Calculated properties

Crystal; Space group; Case; Functional; Remark; Result
layered hexagonal (held flat) AlN with Ca on 25% of the cation sites and Sn on 25% of the cation sites; -; stress-free, one quasi-random Al24Ca12Sn12N48 cell; r²SCAN+rVV10; -; "Q_Bader(Al), mean 2.49 e; Q_Bader(Ca), mean 1.43 e; Q_Bader(Sn), mean 2.05 e; Q_Bader(N), mean -2.11 e"
rock-salt PbS; -; Ga_Pb center, with the pure elements as reservoirs; rev-vdW-DF2 with HSE06 band edges; not checked against measurements; "formation energy ΔEf with the Fermi level at the center of the bandgap 0.60 eV; favoured charge state with the Fermi energy at the middle of the band gap 1 e"
AlHI* → AlH* + I* step on the (101) face of Al/Cu-terminated θ-CuAl₂; -; -; optB88-vdW//rev-vdW-DF2; the same calculation in rev-vdW-DF2 missed its lab check; transition-state energy relative to the adsorbed reactant 0.25 eV
La on Ta's site in amorphous Ta39Al14N47; -; mean over sites; r2SCAN; "not checked against measurements; a learned potential made the glass; sites were chosen for an easy hop of the host's atom"; migration energy for exchange with a neighbouring Ta vacancy 0.97 eV
clean Cu(100) surface; -; "surface Cu atom (bonded to 8 Cu, and to N of the adsorbate; 0.2 Å above the adsorbate-free surface's top heavy atom; one of 2 alike) beside intact adsorbed SiMe2(NMe2)2, coverage 0.99 per nm²"; r²SCAN+rVV10; -; "min. Cu-Cu bond distance 2.55 Å; maximum Cu–Cu bond length 2.59 Å; bond length between surface Cu and adsorbate N 2.25 Å"
NbSi₂; P6₂22; Pd solute, rich limits set by the pure elements or spontaneous vacancies, ignoring other compounds; optB86b-vdW on r²SCAN geometries; not checked against measurements; "Q_int (equilibrium, Nb-rich, from the most stable site) 3.62 eV; Q_int (equilibrium, Si-rich, from the most stable site) 3.58 eV"
rutile TiO₂; -; Co_Ti center, net spin 4 μB at charge -1 and 3 μB at charge -2; HSE06; "the spin is unsure; depends on the cell's size"; "ΔQ in the one-dimensional configuration coordinate diagram (-1/-2) 2.08 amu^½ Å; maximum atomic displacement between charge states -1 and -2 0.08 Å"
N_O in amorphous Ga-Zn oxide (Ga:Zn = 1:2); -; at an O site originally bonded to Ga at 1.86 Å, Ga at 1.88 Å, Zn at 1.96 Å; HSE06 (relaxed in HSE06); "a learned potential made the glass; not checked against measurements, and a related check on crystals missed; the RPA puts such levels lower in energy; one site in one model"; trap depth Ec − Et (+1/−1) 1.41 eV
InAlP₂; P4̄m2; Taᵢ center; HSE06; "a lower state may be missing; this method missed its lab check on levels"; luminescence band width at 300 K for capture of a hole by the defect with charge +1 0.23 eV
Zn4SeS3; P-43m; Sb on S's site, an ordered alloy; r2SCAN; "the spin is unsure; this charge state isn't settled"; "local magnetic moment on the Sb atom in charge state +2, within its PAW sphere 0.27 μ_B; local magnetic moment on the Sb atom in charge state +1, within its PAW sphere 0.51 μ_B"
intermediate of the gas-phase protolysis TiCpCl3 + N2H4 → Ti(NH2NH)CpCl2 + HCl; -; singlet, whose only reacting bonds are the old H-N and the new Ti-N; ωB97X-D3(BJ); -; "entropy minus the summed entropies of the isolated reactants, all at 1 bar and 298 K -197.8 J/(mol K); Cl–H bond length (additional bond between the reactants) 2.03 Å; order of the additional chlorine-hydrogen bond between the two reacting species from Mayer analysis 0.25; Hirshfeld charge of the first reactant fragment -0.38 e"
β-Si₃N₄(0001) surface terminated with 6.0 F and 6.0 NH per nm²; -; "etch step (*N)2SiF2 + Cl(g) → (*N)SiClF2 + *N• (Cl• breaking the Si-N back bond, from the Si side; once the site has reacted with 1 HF; the site also has a dative bond to *NH2), 1.50 nm² cell"; r²SCAN+rVV10; "the gas has taken charge in one state, which semilocal DFT tends to put too low; without the halogen atom's spin-orbit coupling"; zero-point energy change upon adsorption prior to reaction 0 eV
Pbcn-phase HfO₂ with Sc and P substituting 3.12% and 3.12% of the cations, respectively; -; stress-free, one quasi-random Hf30ScPO64 cell; r²SCAN+rVV10; not checked against measurements; "min(apc, bpc, cpc) 4.906 Å; intermediate edge length of the pseudocubic cell 5.156 Å; longest pseudocubic axis 5.695 Å"
normal Hf-O bond in the near-interface region of HfO₂ on Si(001); -; 1.7 Å into the amorphous HfO2 from interface 1, the upper (001) face of Si against HfO2, total charge 0, reaction: among the atoms of Hf-O + H2O, a step that breaks Si-O, Hf-O and O-H and forms Si-O, Si-O and O-H; RPBE; "one path at one site in one model; a more direct path may be much lower; more than one step, with one saddle converged; not checked against measurements"; transition-state energy relative to the isolated neutral site and gas-phase H₂O 2.47 eV
tetragonal SrTiO3; I4/mcm; Mg on Ti's site next to interstitial H, charge -1, Cs symmetry, atom: the defect's H, with 1 O, 1 Mg and 2 Sr as neighbours; r2SCAN; the perfect host has unstable modes in r2SCAN; "on-site IFC along the stiffest principal axis (rest of the lattice fixed) 42.3 eV/Å²; second-largest eigenvalue of the single-atom Hessian (all other atoms frozen) 3.43 eV/Å²; self-force constant along the softest principal axis with the rest of the lattice frozen 3.26 eV/Å²; H − D isotopic difference in harmonic zero-point vibrational energy (ZPVE) 93 meV"
Sn–O bond cleavage in Sn(OH)₂F-OSn(OH)₃ (a cluster model of SnO₂) by H₃PO₄ in aqueous solution; -; 3 further explicit waters, etchant at 1 mol/L, a path on which the metal first binds the new group; r²SCAN-D4/SMD//B3LYP-D4; "this method missed its lab check; includes the metal's uptake of water; the metal may hold too few waters; forms with a further bridge, which can be much lower, were left out"; "relative Gibbs energy of the pre-reactive complex (25 °C, separated reactants as zero) -108.7 kJ mol⁻¹; activation free energy ΔG‡ from the isolated reactants to TS1 at 25 °C (H transfer with formation of the Sn-O bond) -99.6 kJ mol⁻¹; Gibbs energy with respect to the infinitely separated reactants of the intermediate with the bond intact and a new group other than water coordinated to the metal at 25 °C -148.9 kJ mol⁻¹; relative Gibbs energy of the post-reaction complex (25 °C, separated reactants as zero) -119.9 kJ mol⁻¹"
ZB GaAs; -; nearest-neighbor V_Ga–Si_Ga pair, charge -2, Cs symmetry, local vibrational mode: the 3rd highest of 3; HSE06 at r²SCAN's lattice; -; harmonic frequency calculated in the 64-atom host supercell with one k-point 360 1/cm
gaseous Hf(C11H23N2)(C5Me5)(Me)2 (C11H23N2 has SMILES CCN=C([N-]C(C)(C)C)C(C)(C)C); -; from the crystal with space group P21/c, 4 formula units per primitive cell, hypothetical packing copied from the Zr analogue, an ordered model of a disordered crystal; rev-vdW-DF2; -; "permanent electric dipole moment (μ) 2.94 D; mean distance between bonded hafnium and nitrogen atoms 2.260 Å; mean distance between bonded hafnium and carbon atoms 2.461 Å"
Ge4SeS3; P-1; interstitial Ar, an ordered alloy; r²SCAN+rVV10; "the guest may have taken a host atom's site; this charge state isn't settled"; "Ar–Ge nearest-neighbour bond length for charge 0 3.09 Å; Ar–Ge nearest-neighbour bond length for charge -2 3.00 Å"
monoclinic ZrO₂; P2₁/c; nearest-neighbor Fᵢ–Ga_Zr pair, charge -1, spin 1/2, about C1 symmetry, nucleus: O with 3 Zr at 2.06 to 2.14 Å, 2.49 Å from the atom with the most spin; PBEsol on HSE06 geometries; this charge is never the stable one; "¹⁷O A_iso -5.02 MHz; ¹⁷O anisotropic HFCC A_aniso (A∥ = A_iso + 2A_aniso) -8.38 MHz; oxygen-17 quadrupole coupling constant (QCC) -0.75 MHz; site spin magnetisation (Voronoi-cell integration) 0.051 electrons"
initially clean bixbyite Y₂O₃(111) with 3.1 O atoms per nm² each replaced by 2 Br; -; 1.94 nm² cell; r²SCAN+rVV10; a rebuilt layer, which a real surface needn't reach; number of broken back bonds per cell 2
metathesis reaction GaH₂(CH₃) + BH₃ → GaH₃ + BH₂CH₃ in the gas phase; -; -; CCSD(T)//ωB97X-D3(BJ); not checked against measurements; enthalpy change of the reaction at 298 K -16.3 kJ mol⁻¹
TaSi2; P6222; dissolved Cd, rich limits set by the pure elements or spontaneous vacancies, ignoring other compounds; optB86b-vdW on r²SCAN geometries; the same calculation in r2SCAN missed its lab check; "equilibrium activation energy Q for diffusion via Si vacancies in the Ta-rich limit, measured from its lowest-energy site 2.09 eV; activation energy for Si-vacancy-mediated diffusion at equilibrium under Si-rich conditions, referenced to the most stable site 2.77 eV"
excess sulfur atom in a-MoN; -; mean over cells; r2SCAN; "not checked against measurements; a most stable site has a host atom moved to another place, and a lower one may have been missed; an unconverged hop may be higher; leaves out a cell with no converged saddle; a learned potential made the glass"; ZPE contribution to the diffusion activation energy 0.00 eV